First-principles data

We ran HSE06 on ZrHf2N (Cmmm, orthorhombic) and found that its formation energy from the elements is -1.0 eV/atom.
We ran PET-OMAD-S+D3(BJ) (machine-learned potential) on ordered Mg0.25Cd0.75Se0.75Te0.25 (P3m1, trigonal) and found that its formation energy from the elements is -0.6 eV/atom.
When Ni2TiSi6 (P-3m1, trigonal) (-3% biaxial strain in the (0001) plane) is calculated with r2SCAN (remark: doubtful), the E(ε) − E(0) is 28.07 meV per atom.
When TaNbWMo (P-43m) is calculated with PBEsol, the K0 is 247 GPa.
We ran r2SCAN on Ge5Si4C3 (Pm, monoclinic) (+5.4% shear strain between [001] and [010]) and found that its average DOS within approximately ±0.4 eV of the Fermi level is 0.074 states/eV per atom, its E(ε) − E(0) is 11.17 meV per atom and its shear component of the stress tensor is 4.036 GPa.
We ran mBJ on CH4N2Se (Pnma, orthorhombic) (on the lattice of CH4N2S) and found that its conduction-band effective mass is 1.92 mₑ.
When Rh3BaGe2 (P6/mmm, hexagonal) is calculated with r2SCAN+SOC, the V/N is 18 Å3/atom.
We ran HSE06 on MnLaSbO6 (P312, trigonal) (at 9 GPa) (remark: doubtful) and found that its harmonic mean of the directional hole effective masses is 2.550 mₑ.